DFT results

crystal	functional	remark	bond dissociation enthalpy (BDE) at 298 K [kJ/mol]
gas-phase reaction Rh(EtCp)(C2H4)2 → Rh(C2H4)2 + EtCp	CCSD(T)//PBE0-D3(BJ)	not checked against measurements	369.0